Simulation summary

Formula	Symmetry	System	Theory	Remark	Result
reaction Si3H8* → SiH3SiH2* + SiH3* on Si-terminated IrSi(011) (axes b < a < c) precovered with 4.4 PF3 per nm²	-	surface cell area 1.57 nm²	optB88-vdW//rev-vdW-DF2	the same calculation in rev-vdW-DF2 missed its lab check on clean surfaces' barriers; further bonds break past the saddle	E_a from the adsorbed reactant 1.93 eV; apparent activation barrier, referenced to the gas-phase reactant 1.36 eV
T-phase (P42/nmc) ZrO2 (101) film with 6 layers of metal ions and vacuum on both sides	-	La substituting Zr (1) and F substituting O (1) per 45 Å² surface cell, in the first cation layer, bare, hkl referred to 3.6 × 3.6 × 5.2 Å	PBEsol on r²SCAN+rVV10 geometries	not checked against measurements	La solution energy with hexagonal La2O3 and HF as sources and monoclinic ZrO2 and H2O as sinks -2.655 eV per La; change in E_vac(dopant side) − E_vac(far side) due to doping -0.41 eV
CoSi2	Fm-3m	cleavage through a sheet of interstitial H in the (111) plane, fluorite-type structure, 2.05 H per nm² or 1 per 4 primitive cells of the plane, neutral cell, cut between atomic planes 1.53 Å apart, with Si outermost on both sides	r²SCAN	not checked against measurements; the guest affects this cut only indirectly	W_sep(with H) − W_sep(pure) per H atom for rigid cleavage -0.13 eV; peak tensile stress in unrelaxed cleavage 30.5 GPa; relative change in maximum cleavage stress compared with the pristine crystal -0.7 %
amorphous 3:2:1 indium-gallium-zinc oxide	-	O atom (bonded to 2 In and 2 Ga; 3.90 Å from the defect) at an O vacancy holding one H (charge -1; as H on metal; the missing O was bonded to 1 In, 1 Ga and 1 Zn; nearest metals In at 1.9 Å, Ga at 2.0 Å, Zn at 2.4 Å, In at 2.5 Å and Ga at 3.0 Å)	LAK on r²SCAN geometries	such values missed their lab check; a learned potential made the glass; it may ionize in a larger cell; metals trap two of the electrons, and in HSE06 such forms are almost never as stable as charge +1; includes a lasting rearrangement of the glass	electric quadrupole coupling constant C_Q of the O-17 nucleus -3.03 MHz
Pbcn Hf0.5Zr0.5O2 (011) slab in vacuum (8 cation layers)	-	hkl relative to a 4.9 Å × 5.7 Å × 5.2 Å cell, alternating Hf and Zr cation planes, each surface covered with 2 H2O per 38 Å² cell	one-shot HSE06 on r²SCAN+rVV10 orbitals and geometries	the same calculation in r2SCAN+rVV10 missed its lab check; it may have no barrier to the lower form; only metastable	E_surf (mean of both faces, relative to the crystal and free H2O at 0 K) 0.37 J/m²; integral adsorption energy per H2O, starting from the uncovered film (negative for exothermic uptake) -1.467 eV
monoclinic ZrO2	P21/c	Cl on O's site next to Mg on Zr's site, charge +3, on the O site with 3 Zr at 2.05 to 2.16 Å	r²SCAN	such values missed their lab check	initial-state O 1s BE shift vs. pristine bulk (one atom, 1.3 Å from defect center) 3.31 eV; initial-state O 1s BE shift vs. pristine bulk (one atom, 1.7 Å from defect center) 3.20 eV; initial-state O 1s BE shift vs. pristine bulk (one atom, 2.4 Å from defect center) 0.42 eV; oxygen 1s initial-state core-level shift (CLS) in binding energy with respect to the pristine crystal, for the one atom with the lower value among 2 inequivalent types 2.7 Å from the center of the defect 0.09 eV; initial-state ΔE_B(O 1s) w.r.t. perfect crystal (one atom at r = 2.7 Å from defect center, higher-valued of 2 site types at this r) 0.18 eV; initial-state O 1s BE shift vs. pristine bulk (one atom, 2.8 Å from defect center) 0.03 eV
amorphous In-Zn oxide (In:Zn = 5:1)	-	O atom (bonded to 2 In and 2 Zn at 1.91 to 2.34 Å), defect-free, quenched sample 5	r²SCAN with semicore states	such values missed their lab check; a learned potential made the glass	electric quadrupole coupling constant C_Q of the O-17 nucleus 1.13 MHz
SiH2Br_ad → SiHBr_ad + H_ad on the (010) facet of ScSi terminated by both Sc and Si (axis lengths c < a < b)	-	-	rev-vdW-DF2	the saddle has no imaginary mode on a rigid slab	Si-H bond length in the transition state (breaking bond) 1.89 Å; net Bader charge of the adsorbate at the transition state -1.32 e; zero-point energy contribution to the forward activation barrier -0.06 eV
CH2N adsorbed on Al/Cu-terminated θ-CuAl2(101)	-	-	rev-vdW-DF2	this method missed its lab check	energy of formation from CH4(g), NH3(g) and H2(g) 1.05 eV
adsorbate-free MgO(100)	-	band of the C-H stretch of CH3 bonded to N (the highest in wavenumber of 3 such; 2 modes per cell) at the reacting site after the step SiMe3(NMe2) → SiMe3* + NMe2*, cell area 1.4 nm²	HSE06-D3(BJ)	such values missed their lab check in r2SCAN+rVV10; the product may have lower forms	harmonic vibrational frequency (intensity-weighted average) 3068 cm^-1
MeCpH on Ir(100)	-	MeCpH: 1-methylcyclopentadiene	r²SCAN+rVV10//rev-vdW-DF2	the same calculation in rev-vdW-DF2 missed its lab check on binding energies	harmonic Gibbs free energy of adsorption at 10 Pa and 200 °C -2.03 eV; harmonic Gibbs free energy of adsorption at 10 Pa and 300 °C -1.72 eV; harmonic Gibbs free energy of adsorption at 10 Pa and 400 °C -1.42 eV
second transition state in the aqueous oxidation of the Si-As bond of SiF3-AsH2 (a cluster model of arsenic-doped silicon) by H2O2	-	3 further explicit waters, etchant at 1 mol/L, multistep oxidation; at this point: As-O forms, Si-As breaks, O-O breaks and H transfer	B3LYP-D4/C-PCM	-	Si-As bond distance (bond to the leaving group) 2.495 Å; modulus of the imaginary frequency ω_i 364 cm^-1
Hf0.5Zr0.5O2 in the polar orthorhombic phase (space group Pca2_1, No. 29) with uncompensated V_O on 1.56% of O sites	-	film orientation (111), biaxial strain -2%, one Hf16Zr16O63 SQS, switching path: uniform, via tetragonal	r²SCAN+rVV10	this method missed its lab check; real films switch at far lower fields	forward intrinsic coercive field (maximum-slope estimate from the switching path) 11.4 MV/cm; ideal coercive field from the steepest point of the switching energy profile, backward 12.4 MV/cm
Rh_3 on hydroxylated m-HfO2(-111) (2.3 terminal and 2.3 bridging OH groups per nm²)	-	best structure from the search, no reaction with the substrate	rev-vdW-DF2	the same calculation in r2SCAN+rVV10 missed its lab check; may include a change of the surface itself; rests on an intact structure that is metastable against reacting with the surface	energy released per atom when isolated adatoms aggregate into the cluster (positive if exothermic) 0.37 eV; adatom detachment energy (one atom, final state an isolated adatom) 0.68 eV
A-La2O3	-	yttrium-for-lanthanum substitution, charge -1, spin 1/2, about Cs symmetry, nucleus: La with 7 O at 2.30 to 2.76 Å, 6.74 Å from the atom with the most spin	DD-PBE0 on HSE06 geometries	hardly checked against measurements for such a metal; the defect's images may have set the spin's place; the orbital term is left out, and may be large; the isotropic part lacks core polarization	A_iso(¹³⁹La) 16.9 MHz; lanthanum-139 axial hyperfine parameter b (with A∥ = a + 2b) 0.27 MHz
rutile TiO2 with 1 Gd for Ti and 1 interstitial H in 16 formula units	-	lowest arrangement found, stress-free, space group P1, the ideal rutile cell's axes a ≤ b	PBEsol on r²SCAN+rVV10 geometries	not checked against measurements; the rutile cell can't hold a distortion that may lower it	mean O Born charge Z* parallel to a -2.96 e; mean Born charge of oxygen in the b direction -2.96 e; average dynamical effective charge of oxygen in the c direction -3.55 e; mean H Born charge Z* parallel to a 0.86 e; mean Born charge of hydrogen in the b direction 0.52 e; average dynamical effective charge of hydrogen in the c direction 0.42 e